Task: estimate the HSE result for GaLiNiCa in No. 160 (fixed SrNiLiGa cell).
Answer: D(E) averaged from about 0.2 eV below to about 0.2 eV above EF 0.585 states/eV per atom

Task: estimate the GGA-PBEsol result for PbCrF6 in R-3.
Answer: D(E) averaged from about 0.2 eV below to about 0.2 eV above EF 0.866 states/eV per atom, spin polarization P close to the Fermi level 100 %, Hill shear modulus 10.20 GPa, Young's modulus (Voigt–Reuss–Hill average) 22.97 GPa, C11 21.17 GPa and C12 -3.53 GPa

Q: What does BEEF-vdW give for Rh2BaGe2 in No. 139?
A: The D(E) averaged from about 0.2 eV below to about 0.2 eV above EF is 0.293 states/eV per atom.

Q: What does GGA-PBEsol give for titanium diselenide (TiSe2) in No. 136?
A: The D(E) averaged from about 0.2 eV below to about 0.2 eV above EF is 0.214 states/eV per atom.

Task: estimate the DFT-LDA result for Ti3TaGe2 in No. 107.
Answer: D(E) averaged from about 0.2 eV below to about 0.2 eV above EF 0.720 states/eV per atom

Q: What does r²SCAN+SOC give for TiTaSi in No. 69 (fixed HfTiSi cell)?
A: The D(E) averaged from about 0.2 eV below to about 0.2 eV above EF is 0.693 states/eV per atom.

Task: estimate the GGA-PBEsol result for SnZnAgSc in No. 47.
Answer: D(E) averaged from about 0.2 eV below to about 0.2 eV above EF 0.500 states/eV per atom, Fermi-surface average of vF 6.090 10⁵ m/s, Hill shear modulus 42.56 GPa, Young's modulus (Voigt–Reuss–Hill average) 109.9 GPa, directionally averaged bare plasma frequency 5.651 eV and ρ0λ averaged over transport directions 10.92 10⁻¹⁶ Ω m²

Q: What does HSE03 give for MgRh5 in P-62m (+2% biaxial strain in the (0001) plane)?
A: The D(E) averaged from about 0.2 eV below to about 0.2 eV above EF is 0.776 states/eV per atom, the ΔE vs. the undeformed cell is 13.71 meV/atom and the direction-averaged in-plane stress σip (positive for tension) is 7.588 GPa.

Q: What does rMS-RPBEl give for CuSn2 in Fm-3m (remark: doubtful)?
A: The D(E) averaged from about 0.2 eV below to about 0.2 eV above EF is 0.486 states/eV per atom and the Fermi-surface average of vF is 10.89 10⁵ m/s.

Q: What does HSE give for ordered Ti1.5Hf0.5In in No. 123?
A: The D(E) averaged from about 0.2 eV below to about 0.2 eV above EF is 0.580 states/eV per atom.

Q: What does HSE give for InZn2Sc3 in No. 123?
A: The D(E) averaged from about 0.2 eV below to about 0.2 eV above EF is 0.456 states/eV per atom.

Task: estimate the GGA-PBEsol result for Cd6Si2N in No. 225.
Answer: D(E) averaged from about 0.2 eV below to about 0.2 eV above EF 0.345 states/eV per atom, Hill shear modulus 10.26 GPa, Young's modulus (Voigt–Reuss–Hill average) 29.52 GPa, C11 106.8 GPa, C12 65.63 GPa and C44 6.19 GPa

Q: What does HSE give for SnRh2Ti in No. 139?
A: The D(E) averaged from about 0.2 eV below to about 0.2 eV above EF is 0.112 states/eV per atom.

Q: What does r²SCAN give for ordered InAs0.25Sb0.75 in No. 156?
A: The D(E) averaged from about 0.2 eV below to about 0.2 eV above EF is 0.029 states/eV per atom.

Task: estimate the LAK result for B2 FeCo ((111)-plane biaxial strain: -3%, cell clamped out of plane).
Answer: D(E) averaged from about 0.2 eV below to about 0.2 eV above EF 0.330 states/eV per atom, Fermi-surface average of vF 6.762 10⁵ m/s, spin polarization P close to the Fermi level -26.35 % and largest single-site spin moment (m_max) 3.021 μB
Measurements on unstrained FeCo (ordered CsCl type, Pm-3m) find an ordered moment of 3.05 μB (for Fe, approximate).

Q: What does AM05 give for Ga3Cu2La in No. 191?
A: The D(E) averaged from about 0.2 eV below to about 0.2 eV above EF is 0.293 states/eV per atom, the Hill shear modulus is 55.79 GPa, the Young's modulus (Voigt–Reuss–Hill average) is 142.2 GPa, the C11 is 156.2 GPa, the C12 is 74.64 GPa and the C13 is 71.68 GPa.

Q: What does HSEsol+SOC give for Au2InSb in No. 6 (under uniaxial strain of +1.5% in the [010] direction) (remark: doubtful: it relaxed to a cell whose proportions differ from the given one's by over 8%)?
A: The D(E) averaged from about 0.2 eV below to about 0.2 eV above EF is 0.335 states/eV per atom, the Fermi-surface average of vF is 10.02 10⁵ m/s, the ΔE vs. the undeformed cell is 0.428 meV/atom and the stress along the uniaxial loading direction (positive for tension) is 0.283 GPa.

Task: estimate the GGA-PBEsol result for AlNbTiC in No. 187.
Answer: D(E) averaged from about 0.2 eV below to about 0.2 eV above EF 0.351 states/eV per atom, Hill shear modulus 120.6 GPa, Young's modulus (Voigt–Reuss–Hill average) 292.4 GPa, C11 332.1 GPa, C12 94.29 GPa and C13 95.60 GPa

Q: What does OFR2 give for InCuSb in No. 129?
A: The D(E) averaged from about 0.2 eV below to about 0.2 eV above EF is 0.398 states/eV per atom.

Q: What does MS1 give for GaAgPdBa in No. 160?
A: The D(E) averaged from about 0.2 eV below to about 0.2 eV above EF is 0.544 states/eV per atom and the Fermi-surface average of vF is 5.738 10⁵ m/s.

Q: What does HSE give for Hf2WS3Te3 in P3m1?
A: The D(E) averaged from about 0.2 eV below to about 0.2 eV above EF is 0.174 states/eV per atom.

Task: estimate the r²SCAN result for PtZrSe2Te2 in No. 156 (+1.5% [11-20] uniaxial strain, lateral dimensions fixed).
Answer: D(E) averaged from about 0.2 eV below to about 0.2 eV above EF 0.157 states/eV per atom

Task: estimate the HSE result for Al3ZnY2 in No. 156 (fixed Y2ZnGa3 cell).
Answer: D(E) averaged from about 0.2 eV below to about 0.2 eV above EF 0.390 states/eV per atom

Q: What does r²SCAN+SOC give for GaInCa2N2 in No. 99?
A: The D(E) averaged from about 0.2 eV below to about 0.2 eV above EF is 0.131 states/eV per atom.